Relaxed structures from a DFT study of Ga on Pt's site at the coherent twin boundary on (111) in Pt (Fm-3m)

They can include metastable forms and reference structures, such as a clean host or a free molecule. Learned potentials proposed many of the starting structures, and made any amorphous part.

A guest at one site (GaPt191), relaxed in r2SCAN:
192
Lattice="8.3613 -4.8274 0 0 9.6548 0 0 0 36.4897" pbc="T T T"
Pt 5.574 -3.218 2.236
Pt 1.395 -0.802 2.248
Pt 4.179 -0.802 2.248
Pt 6.964 -0.803 2.233
Pt 0.003 1.61 2.248
Pt 5.571 1.61 2.248
Pt 1.394 4.02 2.248
Pt 4.18 4.02 2.248
Pt 6.971 4.025 2.233
Pt 0 6.437 2.236
Pt 2.787 6.433 2.233
Pt 2.787 1.609 2.268
Pt 2.787 -1.609 4.514
Pt 5.578 -1.61 4.512
Pt 1.394 0.805 4.547
Pt 4.18 0.805 4.547
Pt 6.971 0.802 4.512
Pt 0 3.218 4.514
Pt 2.787 3.218 4.547
Pt 5.574 3.218 4.514
Pt 8.358 3.217 4.512
Pt 1.394 5.636 4.512
Pt 4.18 5.636 4.512
Pt 6.965 5.63 4.512
Pt 4.185 -2.394 6.787
Pt 6.982 -2.428 6.787
Pt 2.787 0.019 6.835
Pt 5.598 -0.014 6.787
Pt 1.41 2.404 6.835
Pt 4.164 2.404 6.835
Pt 6.953 2.4 6.787
Pt 0.019 4.822 6.787
Pt 5.555 4.822 6.787
Pt 8.338 4.814 6.787
Pt 2.787 4.854 6.787
Pt 1.389 7.26 6.787
Pt 5.574 -3.218 9.085
Pt 1.397 -0.77 9.085
Pt 4.177 -0.77 9.085
Pt 6.985 -0.815 9.085
Pt 0.032 1.595 9.085
Ga 2.787 1.609 9.085
Pt 5.543 1.595 9.085
Pt 1.421 4.002 9.085
Pt 4.153 4.002 9.085
Pt 6.95 4.013 9.085
Pt 0 6.437 9.085
Pt 2.787 6.457 9.085
Pt 2.787 0.019 11.336
Pt 1.41 2.404 11.336
Pt 4.164 2.404 11.336
Pt 4.185 -2.394 11.384
Pt 6.982 -2.428 11.384
Pt 5.598 -0.014 11.383
Pt 6.953 2.4 11.384
Pt 0.019 4.822 11.384
Pt 5.555 4.822 11.384
Pt 8.338 4.814 11.383
Pt 2.787 4.854 11.383
Pt 1.389 7.26 11.384
Pt 1.394 0.805 13.624
Pt 4.18 0.805 13.624
Pt 2.787 3.218 13.624
Pt 2.787 -1.609 13.657
Pt 5.578 -1.61 13.658
Pt 6.971 0.802 13.658
Pt 0 3.218 13.657
Pt 5.574 3.218 13.657
Pt 8.358 3.217 13.658
Pt 1.394 5.636 13.658
Pt 4.18 5.636 13.658
Pt 6.965 5.63 13.658
Pt 5.574 -3.218 15.935
Pt 1.395 -0.802 15.923
Pt 4.179 -0.802 15.923
Pt 6.964 -0.803 15.938
Pt 0.003 1.61 15.923
Pt 2.787 1.609 15.903
Pt 5.571 1.61 15.923
Pt 1.394 4.02 15.923
Pt 4.18 4.02 15.923
Pt 6.971 4.025 15.938
Pt 0 6.437 15.935
Pt 2.787 6.433 15.938
Pt 4.181 -2.412 18.209
Pt 6.969 -2.415 18.209
Pt 0 0 18.203
Pt 2.787 0.001 18.195
Pt 5.574 0 18.203
Pt 1.395 2.413 18.195
Pt 4.179 2.413 18.195
Pt 6.967 2.413 18.209
Pt 0.001 4.827 18.209
Pt 2.787 4.827 18.203
Pt 5.573 4.827 18.209
Pt 1.393 7.242 18.209
Pt 2.787 -1.608 20.481
Pt 5.575 -1.609 20.484
Pt 1.393 0.805 20.474
Pt 4.181 0.805 20.474
Pt 6.968 0.804 20.484
Pt 0.001 3.218 20.481
Pt 2.787 3.218 20.474
Pt 5.573 3.218 20.481
Pt 8.36 3.218 20.484
Pt 1.394 5.633 20.484
Pt 4.18 5.633 20.484
Pt 6.967 5.631 20.484
Pt 2.787 1.609 22.75
Pt 5.574 -3.218 22.76
Pt 1.393 -0.803 22.755
Pt 4.181 -0.803 22.755
Pt 6.969 -0.805 22.758
Pt 0.001 1.608 22.755
Pt 5.573 1.608 22.755
Pt 1.395 4.023 22.755
Pt 4.179 4.023 22.755
Pt 6.966 4.022 22.758
Pt 0 6.437 22.76
Pt 2.787 6.438 22.758
Pt 4.181 -2.413 25.029
Pt 6.968 -2.414 25.029
Pt 0 0 25.028
Pt 2.787 0.001 25.026
Pt 5.574 0 25.028
Pt 1.394 2.413 25.026
Pt 4.18 2.413 25.026
Pt 6.967 2.413 25.029
Pt 0.001 4.827 25.029
Pt 2.787 4.827 25.028
Pt 5.573 4.827 25.029
Pt 1.393 7.242 25.029
Pt 6.968 -4.023 27.33
Pt 2.787 -1.609 27.33
Pt 5.574 -1.609 27.33
Pt 1.394 0.805 27.33
Pt 4.181 0.805 27.33
Pt 6.968 0.805 27.33
Pt 0 3.218 27.33
Pt 2.787 3.218 27.33
Pt 5.574 3.218 27.33
Pt 1.393 5.632 27.33
Pt 4.181 5.632 27.33
Pt 0 8.046 27.33
Pt 4.181 -2.413 29.631
Pt 6.968 -2.414 29.631
Pt 0 0 29.633
Pt 2.787 0.001 29.634
Pt 5.574 0 29.633
Pt 1.394 2.413 29.634
Pt 4.18 2.413 29.634
Pt 6.967 2.413 29.631
Pt 0.001 4.827 29.631
Pt 2.787 4.827 29.633
Pt 5.573 4.827 29.631
Pt 1.393 7.242 29.631
Pt 5.574 -3.218 31.901
Pt 1.393 -0.803 31.906
Pt 4.181 -0.803 31.906
Pt 6.969 -0.805 31.902
Pt 0.001 1.608 31.906
Pt 2.787 1.609 31.91
Pt 5.573 1.608 31.906
Pt 1.395 4.023 31.906
Pt 4.179 4.023 31.906
Pt 6.966 4.022 31.902
Pt 0 6.437 31.901
Pt 2.787 6.438 31.902
Pt 2.787 -1.608 34.179
Pt 5.575 -1.609 34.176
Pt 1.393 0.805 34.187
Pt 4.181 0.805 34.187
Pt 6.968 0.804 34.176
Pt 0.001 3.218 34.179
Pt 2.787 3.218 34.187
Pt 5.573 3.218 34.179
Pt 8.36 3.218 34.176
Pt 1.394 5.633 34.176
Pt 4.18 5.633 34.176
Pt 6.967 5.631 34.176
Pt 4.181 -2.412 36.452
Pt 6.969 -2.415 36.452
Pt 0 0 36.457
Pt 2.787 0.001 36.465
Pt 5.574 0 36.457
Pt 1.395 2.413 36.465
Pt 4.179 2.413 36.465
Pt 6.967 2.413 36.452
Pt 0.001 4.827 36.452
Pt 2.787 4.827 36.457
Pt 5.573 4.827 36.452
Pt 1.393 7.242 36.452

A guest at one site (GaPt191), relaxed in r2SCAN:
192
Lattice="8.3613 -4.8274 0 0 9.6548 0 0 0 36.4897" pbc="T T T"
Pt 5.573 -3.218 2.24
Pt 4.184 -0.807 2.239
Pt 6.968 -0.8 2.239
Pt 2.788 1.61 2.24
Pt 5.57 1.607 2.239
Pt 1.393 4.027 2.239
Pt 4.177 4.02 2.239
Pt 0 6.435 2.24
Pt 2.791 6.435 2.239
Pt 1.394 -0.805 2.27
Pt 0 1.61 2.27
Pt 6.967 4.022 2.27
Pt 2.809 -1.622 4.516
Pt 5.597 -1.617 4.518
Pt 4.162 0.789 4.518
Pt 6.963 0.829 4.518
Pt 0 3.243 4.516
Pt 2.764 3.21 4.518
Pt 5.552 3.206 4.516
Pt 4.199 5.616 4.518
Pt 1.398 5.656 4.518
Pt 6.989 -4.035 4.557
Pt 1.372 0.792 4.557
Pt 0 8.071 4.557
Pt 4.187 -2.417 6.779
Pt 6.986 -2.44 6.786
Ga 0 0 6.825
Pt 2.755 -0.003 6.786
Pt 5.574 0 6.775
Pt 1.375 2.388 6.786
Pt 4.174 2.41 6.779
Pt 6.981 2.443 6.786
Pt 0 4.835 6.779
Pt 2.787 4.827 6.775
Pt 5.606 4.824 6.786
Pt 1.38 7.27 6.786
Pt 5.558 -3.209 9.084
Pt 1.39 -0.802 9.057
Pt 4.171 -0.792 9.073
Pt 6.962 -0.819 9.073
Pt 0 1.605 9.057
Pt 2.803 1.618 9.084
Pt 5.589 1.611 9.073
Pt 1.399 4.009 9.073
Pt 4.19 4.035 9.073
Pt 6.971 4.025 9.057
Pt 0 6.418 9.084
Pt 2.772 6.438 9.073
Pt 4.173 -2.409 11.379
Pt 6.965 -2.419 11.381
Pt 0 0 11.369
Pt 2.784 0.005 11.381
Pt 5.574 0 11.378
Pt 1.396 2.409 11.381
Pt 4.188 2.418 11.379
Pt 6.973 2.414 11.381
Pt 0 4.819 11.379
Pt 2.787 4.827 11.378
Pt 5.577 4.832 11.381
Pt 1.388 7.241 11.381
Pt 6.967 -4.023 13.65
Pt 2.786 -1.609 13.65
Pt 5.572 -1.608 13.655
Pt 1.394 0.805 13.65
Pt 4.183 0.806 13.655
Pt 6.968 0.802 13.655
Pt 0 3.217 13.65
Pt 2.79 3.219 13.655
Pt 5.575 3.219 13.65
Pt 1.393 5.629 13.655
Pt 4.179 5.634 13.655
Pt 0 8.045 13.65
Pt 5.574 -3.218 15.929
Pt 1.393 -0.805 15.924
Pt 4.18 -0.804 15.929
Pt 6.968 -0.805 15.929
Pt 0 1.609 15.924
Pt 2.788 1.609 15.929
Pt 5.575 1.61 15.929
Pt 1.393 4.022 15.929
Pt 4.181 4.023 15.929
Pt 6.968 4.023 15.924
Pt 0 6.436 15.929
Pt 2.787 6.437 15.929
Pt 4.181 -2.414 18.206
Pt 6.968 -2.414 18.204
Pt 0 0 18.202
Pt 2.787 0 18.204
Pt 5.574 0 18.206
Pt 1.393 2.414 18.204
Pt 4.18 2.413 18.206
Pt 6.968 2.414 18.204
Pt 0 4.828 18.206
Pt 2.787 4.827 18.206
Pt 5.575 4.827 18.204
Pt 1.394 7.242 18.204
Pt 6.968 -4.023 20.48
Pt 2.787 -1.609 20.481
Pt 5.575 -1.609 20.482
Pt 1.393 0.804 20.48
Pt 4.18 0.804 20.482
Pt 6.968 0.805 20.482
Pt 0 3.218 20.481
Pt 2.787 3.218 20.482
Pt 5.574 3.218 20.481
Pt 1.394 5.632 20.482
Pt 4.181 5.632 20.482
Pt 0 8.046 20.48
Pt 5.574 -3.218 22.756
Pt 1.393 -0.804 22.757
Pt 4.18 -0.805 22.757
Pt 6.968 -0.805 22.757
Pt 0 1.609 22.757
Pt 2.787 1.609 22.756
Pt 5.574 1.609 22.757
Pt 1.393 4.023 22.757
Pt 4.181 4.023 22.757
Pt 6.968 4.023 22.757
Pt 0 6.437 22.756
Pt 2.787 6.437 22.757
Pt 4.18 -2.414 25.028
Pt 6.968 -2.414 25.029
Pt 0 0 25.03
Pt 2.786 0 25.029
Pt 5.574 0 25.028
Pt 1.393 2.413 25.029
Pt 4.181 2.414 25.028
Pt 6.968 2.414 25.029
Pt 0 4.827 25.028
Pt 2.787 4.827 25.028
Pt 5.575 4.828 25.029
Pt 1.393 7.242 25.029
Pt 6.967 -4.023 27.334
Pt 2.787 -1.609 27.331
Pt 5.574 -1.609 27.329
Pt 1.394 0.805 27.334
Pt 4.181 0.805 27.329
Pt 6.968 0.804 27.329
Pt 0 3.218 27.331
Pt 2.787 3.218 27.329
Pt 5.574 3.218 27.331
Pt 1.394 5.632 27.329
Pt 4.18 5.632 27.329
Pt 0 8.045 27.334
Pt 4.183 -2.415 29.631
Pt 6.969 -2.414 29.634
Pt 0 0 29.639
Pt 2.786 -0.001 29.634
Pt 5.574 0 29.63
Pt 1.392 2.414 29.634
Pt 4.179 2.413 29.631
Pt 6.967 2.415 29.634
Pt 0 4.83 29.631
Pt 2.787 4.827 29.63
Pt 5.575 4.826 29.634
Pt 1.394 7.242 29.634
Pt 5.575 -3.219 31.905
Pt 1.394 -0.805 31.912
Pt 4.181 -0.805 31.902
Pt 6.968 -0.804 31.902
Pt 0 1.609 31.912
Pt 2.786 1.609 31.905
Pt 5.573 1.609 31.902
Pt 1.393 4.024 31.902
Pt 4.18 4.022 31.902
Pt 6.967 4.023 31.912
Pt 0 6.438 31.905
Pt 2.788 6.437 31.902
Pt 6.969 -4.024 34.188
Pt 2.788 -1.609 34.181
Pt 5.576 -1.609 34.176
Pt 1.392 0.804 34.188
Pt 4.18 0.803 34.176
Pt 6.967 0.806 34.176
Pt 0 3.219 34.181
Pt 2.785 3.218 34.176
Pt 5.574 3.218 34.181
Pt 1.394 5.634 34.176
Pt 4.182 5.631 34.176
Pt 0 8.047 34.188
Pt 4.177 -2.412 36.447
Pt 4.184 2.416 36.447
Pt 0 4.824 36.447
Pt 6.969 -2.417 36.461
Pt 0 0 36.48
Pt 2.784 0.001 36.461
Pt 5.574 0 36.451
Pt 1.393 2.411 36.461
Pt 6.97 2.416 36.461
Pt 2.787 4.827 36.451
Pt 5.577 4.828 36.461
Pt 1.391 7.243 36.461

A guest at one site (GaPt191), relaxed in r2SCAN:
192
Lattice="8.3613 -4.8274 0 0 9.6548 0 0 0 36.4897" pbc="T T T"
Pt 4.201 -0.817 2.241
Pt 6.988 -0.811 2.246
Pt 5.558 1.595 2.246
Pt 8.357 1.63 2.246
Pt 1.394 4.047 2.241
Pt 4.16 4.016 2.246
Pt 6.947 4.011 2.241
Pt 5.59 6.422 2.246
Pt 2.792 6.458 2.246
Pt 1.394 -0.783 2.278
Pt 0.019 1.598 2.278
Pt 2.768 1.598 2.278
Pt 6.998 -4.023 4.513
Pt 2.772 -1.583 4.513
Pt 5.574 -1.609 4.514
Ga 1.394 0.805 4.517
Pt 4.15 0.805 4.513
Pt 6.968 0.805 4.514
Pt 0.015 3.192 4.513
Pt 2.772 3.192 4.513
Pt 5.575 3.218 4.514
Pt 1.394 5.632 4.514
Pt 4.181 5.632 4.514
Pt 0.015 8.072 4.513
Pt 0.019 0.011 6.746
Pt 2.768 0.011 6.746
Pt 1.394 2.392 6.746
Pt 6.947 -2.402 6.782
Pt 5.558 0.015 6.778
Pt 8.357 -0.021 6.778
Pt 4.201 2.425 6.782
Pt 6.988 2.42 6.778
Pt 2.792 4.806 6.778
Pt 5.59 4.842 6.778
Pt 1.394 7.218 6.782
Pt 4.16 7.248 6.778
Pt 1.394 -0.802 9.055
Pt 4.196 -0.814 9.085
Pt 6.975 -0.805 9.086
Pt 0.002 1.608 9.055
Pt 2.785 1.608 9.055
Pt 5.57 1.603 9.086
Pt 8.358 1.616 9.086
Pt 1.394 4.041 9.085
Pt 4.173 4.023 9.086
Pt 6.952 4.014 9.085
Pt 2.791 6.443 9.086
Pt 5.578 6.43 9.086
Pt 4.184 -2.415 11.389
Pt 6.973 -2.417 11.38
Pt 0 0 11.368
Pt 2.787 0 11.368
Pt 5.577 -0.002 11.389
Pt 1.394 2.413 11.368
Pt 4.175 2.411 11.38
Pt 6.965 2.413 11.389
Pt 0.001 4.831 11.389
Pt 2.786 4.831 11.389
Pt 5.572 4.825 11.389
Pt 1.394 7.247 11.38
Pt 1.394 0.805 13.643
Pt 6.969 -4.024 13.652
Pt 2.787 -1.607 13.652
Pt 5.576 -1.61 13.659
Pt 4.179 0.804 13.652
Pt 6.968 0.805 13.659
Pt 0.002 3.217 13.652
Pt 2.785 3.217 13.652
Pt 5.572 3.217 13.659
Pt 1.394 5.634 13.659
Pt 4.181 5.632 13.659
Pt 0 8.048 13.652
Pt 5.575 -3.218 15.931
Pt 1.394 -0.804 15.925
Pt 4.18 -0.804 15.929
Pt 6.968 -0.805 15.931
Pt 0.001 1.609 15.925
Pt 2.786 1.609 15.925
Pt 5.574 1.609 15.931
Pt 1.394 4.022 15.929
Pt 4.18 4.022 15.931
Pt 6.969 4.023 15.929
Pt 0 6.437 15.931
Pt 2.787 6.437 15.931
Pt 4.181 -2.414 18.206
Pt 6.968 -2.414 18.206
Pt 0 0 18.204
Pt 2.787 0 18.204
Pt 5.574 0 18.206
Pt 1.394 2.413 18.204
Pt 4.18 2.413 18.206
Pt 6.968 2.414 18.206
Pt 0 4.827 18.206
Pt 2.787 4.827 18.206
Pt 5.574 4.827 18.206
Pt 1.394 7.242 18.206
Pt 6.968 -4.023 20.482
Pt 2.787 -1.609 20.482
Pt 5.575 -1.609 20.483
Pt 1.394 0.805 20.481
Pt 4.18 0.804 20.482
Pt 6.968 0.805 20.483
Pt 0 3.218 20.482
Pt 2.787 3.218 20.482
Pt 5.574 3.218 20.483
Pt 1.394 5.632 20.483
Pt 4.181 5.632 20.483
Pt 0 8.046 20.482
Pt 5.575 -3.218 22.758
Pt 1.394 -0.804 22.758
Pt 4.181 -0.805 22.758
Pt 6.968 -0.805 22.758
Pt 0 1.609 22.758
Pt 2.787 1.609 22.758
Pt 5.574 1.609 22.758
Pt 1.394 4.023 22.758
Pt 4.18 4.023 22.758
Pt 6.968 4.023 22.758
Pt 0 6.437 22.758
Pt 2.787 6.437 22.758
Pt 4.181 -2.413 25.029
Pt 6.969 -2.414 25.03
Pt 0 0 25.031
Pt 2.787 0 25.031
Pt 5.574 0 25.029
Pt 1.394 2.413 25.031
Pt 4.18 2.413 25.03
Pt 6.968 2.414 25.029
Pt 0 4.827 25.029
Pt 2.787 4.827 25.029
Pt 5.574 4.827 25.029
Pt 1.394 7.242 25.03
Pt 6.968 -4.023 27.333
Pt 2.787 -1.609 27.333
Pt 5.575 -1.61 27.33
Pt 1.394 0.805 27.336
Pt 4.18 0.804 27.333
Pt 6.968 0.805 27.329
Pt 0.001 3.218 27.333
Pt 2.786 3.218 27.333
Pt 5.573 3.218 27.33
Pt 1.394 5.633 27.33
Pt 4.181 5.632 27.329
Pt 0 8.046 27.333
Pt 4.181 -2.414 29.631
Pt 6.968 -2.414 29.633
Pt 0 0 29.639
Pt 2.787 0 29.639
Pt 5.574 0 29.631
Pt 1.394 2.414 29.639
Pt 4.18 2.413 29.633
Pt 6.967 2.414 29.631
Pt 0 4.828 29.631
Pt 2.787 4.828 29.631
Pt 5.574 4.827 29.631
Pt 1.394 7.242 29.633
Pt 5.575 -3.219 31.902
Pt 1.394 -0.803 31.912
Pt 4.18 -0.804 31.906
Pt 6.969 -0.805 31.902
Pt 0.001 1.609 31.912
Pt 2.786 1.609 31.912
Pt 5.574 1.608 31.902
Pt 1.394 4.022 31.906
Pt 4.18 4.023 31.902
Pt 6.968 4.023 31.906
Pt 0 6.438 31.902
Pt 2.788 6.438 31.902
Pt 6.97 -4.022 34.184
Pt 2.785 -1.607 34.184
Pt 5.571 -1.607 34.172
Pt 1.394 0.805 34.2
Pt 4.178 0.805 34.184
Pt 6.968 0.805 34.176
Pt 0.001 3.215 34.184
Pt 2.786 3.215 34.184
Pt 5.578 3.22 34.172
Pt 1.394 5.628 34.172
Pt 4.181 5.632 34.176
Pt 0.002 8.048 34.184
Pt 4.184 -2.415 36.454
Pt 6.965 -2.412 36.453
Pt -0.001 0 36.481
Pt 2.788 0 36.481
Pt 5.577 -0.002 36.454
Pt 1.394 2.414 36.481
Pt 4.183 2.415 36.453
Pt 6.965 2.412 36.454
Pt 0 4.831 36.454
Pt 2.787 4.831 36.454
Pt 5.571 4.825 36.454
Pt 1.394 7.238 36.453

A guest at one site (GaPt191), relaxed in r2SCAN:
192
Lattice="8.3613 -4.8274 0 0 9.6548 0 0 0 36.4897" pbc="T T T"
Pt 2.787 0.021 0
Pt 1.412 2.403 0
Pt 4.162 2.403 0
Pt 5.574 -3.218 2.24
Pt 1.409 -0.779 2.239
Pt 4.165 -0.779 2.239
Pt 6.967 -0.804 2.239
Pt 0.03 1.61 2.239
Ga 2.787 1.609 2.236
Pt 5.544 1.61 2.239
Pt 1.408 3.996 2.239
Pt 4.166 3.996 2.239
Pt 6.969 4.023 2.239
Pt 0 6.437 2.24
Pt 2.787 6.436 2.239
Pt 6.985 -4.008 4.507
Pt 5.553 -1.602 4.507
Pt 8.34 -1.597 4.511
Pt 1.413 0.816 4.473
Pt 4.161 0.816 4.473
Pt 6.951 0.82 4.507
Pt 2.787 3.196 4.473
Pt 5.595 3.231 4.511
Pt 1.389 5.61 4.507
Pt 4.185 5.61 4.507
Pt 2.787 8.021 4.511
Pt 0.022 8.053 4.507
Pt 6.964 -2.411 6.783
Pt 0 0 6.784
Pt 2.787 -0.001 6.757
Pt 5.575 0 6.784
Pt 8.357 0.002 6.783
Pt 1.392 2.414 6.757
Pt 4.182 2.414 6.757
Pt 6.972 2.417 6.783
Pt 2.787 4.828 6.784
Pt 5.579 4.829 6.783
Pt 1.394 7.236 6.783
Pt 4.18 7.236 6.783
Pt 5.574 -3.218 9.085
Pt 1.391 -0.801 9.078
Pt 4.184 -0.801 9.078
Pt 6.977 -0.81 9.091
Pt 0.002 1.605 9.078
Pt 2.787 1.609 9.061
Pt 5.572 1.605 9.078
Pt 1.398 4.023 9.078
Pt 4.176 4.023 9.078
Pt 6.959 4.018 9.091
Pt 0 6.437 9.085
Pt 2.787 6.447 9.091
Pt 4.181 -2.411 11.386
Pt 6.969 -2.415 11.386
Pt -0.001 0 11.385
Pt 2.787 0.002 11.377
Pt 5.575 0 11.385
Pt 1.395 2.413 11.377
Pt 4.179 2.413 11.377
Pt 6.966 2.412 11.386
Pt 0.002 4.827 11.386
Pt 2.787 4.828 11.385
Pt 5.572 4.827 11.386
Pt 1.393 7.243 11.386
Pt 6.968 -4.022 13.656
Pt 2.787 -1.609 13.655
Pt 5.574 -1.609 13.656
Pt 1.394 0.805 13.652
Pt 4.18 0.805 13.652
Pt 6.967 0.805 13.656
Pt 0 3.218 13.655
Pt 2.787 3.217 13.652
Pt 5.574 3.218 13.655
Pt 1.393 5.631 13.656
Pt 4.181 5.631 13.656
Pt 0.001 8.046 13.656
Pt 5.574 -3.218 15.93
Pt 1.394 -0.804 15.93
Pt 4.18 -0.804 15.93
Pt 6.968 -0.804 15.93
Pt 0 1.609 15.93
Pt 2.787 1.609 15.928
Pt 5.574 1.609 15.93
Pt 1.394 4.022 15.93
Pt 4.18 4.022 15.93
Pt 6.968 4.023 15.93
Pt 0 6.437 15.93
Pt 2.787 6.436 15.93
Pt 4.181 -2.414 18.207
Pt 6.968 -2.414 18.207
Pt 0 0 18.207
Pt 2.787 0 18.207
Pt 5.574 0 18.207
Pt 1.394 2.414 18.207
Pt 4.18 2.414 18.207
Pt 6.968 2.414 18.207
Pt 0 4.827 18.207
Pt 2.787 4.827 18.207
Pt 5.574 4.827 18.207
Pt 1.393 7.241 18.207
Pt 6.968 -4.023 20.483
Pt 2.787 -1.609 20.484
Pt 5.574 -1.609 20.483
Pt 1.394 0.805 20.484
Pt 4.18 0.805 20.484
Pt 6.968 0.804 20.483
Pt 0 3.218 20.484
Pt 2.787 3.218 20.484
Pt 5.574 3.218 20.484
Pt 1.394 5.632 20.483
Pt 4.18 5.632 20.483
Pt 0 8.046 20.483
Pt 5.574 -3.218 22.758
Pt 1.394 -0.804 22.759
Pt 4.18 -0.804 22.759
Pt 6.968 -0.805 22.758
Pt 0 1.609 22.759
Pt 2.787 1.609 22.761
Pt 5.574 1.609 22.759
Pt 1.394 4.023 22.759
Pt 4.18 4.023 22.759
Pt 6.968 4.023 22.758
Pt 0 6.437 22.758
Pt 2.787 6.436 22.758
Pt 4.18 -2.414 25.029
Pt 6.968 -2.413 25.029
Pt 0.002 0.001 25.031
Pt 2.787 0.001 25.034
Pt 5.573 0.001 25.031
Pt 1.394 2.413 25.034
Pt 4.18 2.413 25.034
Pt 6.968 2.414 25.029
Pt 0 4.827 25.029
Pt 2.787 4.826 25.031
Pt 5.575 4.827 25.029
Pt 1.394 7.241 25.029
Pt 6.968 -4.023 27.33
Pt 2.787 -1.609 27.332
Pt 5.574 -1.609 27.33
Pt 1.393 0.804 27.339
Pt 4.181 0.804 27.339
Pt 6.968 0.805 27.33
Pt 0 3.218 27.332
Pt 2.787 3.218 27.339
Pt 5.574 3.218 27.332
Pt 1.393 5.632 27.33
Pt 4.181 5.632 27.33
Pt 0 8.045 27.33
Pt 4.181 -2.412 29.631
Pt 6.969 -2.415 29.631
Pt 0 0 29.635
Pt 2.787 0.001 29.641
Pt 5.574 0 29.635
Pt 1.394 2.413 29.641
Pt 4.18 2.413 29.641
Pt 6.967 2.413 29.631
Pt 0.001 4.827 29.631
Pt 2.787 4.827 29.635
Pt 5.573 4.827 29.631
Pt 1.393 7.242 29.631
Pt 5.574 -3.218 31.902
Pt 1.396 -0.803 31.91
Pt 4.178 -0.803 31.91
Pt 6.964 -0.802 31.897
Pt 0.003 1.61 31.91
Pt 2.787 1.609 31.926
Pt 5.571 1.61 31.91
Pt 1.394 4.02 31.91
Pt 4.18 4.02 31.91
Pt 6.971 4.025 31.897
Pt 0 6.437 31.902
Pt 2.787 6.432 31.897
Pt 5.577 -1.611 34.177
Pt 8.359 -1.608 34.177
Pt 1.393 0.804 34.204
Pt 4.181 0.804 34.204
Pt 6.971 0.803 34.177
Pt 2.787 3.219 34.204
Pt 5.577 3.22 34.177
Pt 8.358 3.216 34.177
Pt 1.394 5.636 34.177
Pt 4.181 5.636 34.177
Pt 6.965 5.63 34.177
Pt 2.787 8.043 34.177
Pt 4.185 -2.393 36.46
Pt 6.983 -2.428 36.46
Pt 5.595 -0.012 36.455
Pt 6.952 2.399 36.46
Pt 0.02 4.821 36.46
Pt 5.554 4.821 36.46
Pt 8.341 4.816 36.455
Pt 2.787 4.851 36.455
Pt 1.389 7.262 36.46
